First-principles data

We ran PBEsol+DMFT on Fe2PtNi in R-3m and found that its largest paramagnetic-state d-shell local moment at long times is 2.342 μB and its maximum equal-time d-shell moment is 2.650 μB.